rev-vdW-DF2 predicts that GaBNAs (P3m1) (at 1 GPa) has a relative change in volume ΔV/V<sub>0</sub> of -2.412 %.